With HSE06 on r2SCAN geometries, we obtain for substitutional As on the Si site at the 30° Shockley partial dislocation in elemental silicon in Fd-3m (Burgers vector 1/6⟨112⟩, line along ⟨110⟩, glide plane (111), core structure: glide set, with its core atoms paired along the line, one defect per 15.4 Å of line) (remark: the same calculation in r2SCAN missed its lab check) a binding energy to the dislocation (positive = attractive) at a Fermi level 0.16 eV above the VBM of 0.12 eV and a binding energy to the dislocation (positive = attractive) at a Fermi level 1.11 eV above the VBM of 0.12 eV.